- amorphous Ge–Te–S (28 at.% Ge, 52 at.% Te and 20 at.% S): r²SCAN (remark: a learned potential made the glass) static relative permittivity 20.9
- amorphous SiBCN (atomic ratio Si:B:C:N = 21:25:40:14, mass density 2.907 g cm⁻³): r²SCAN (remark: a learned potential made the glass) static relative permittivity 14.0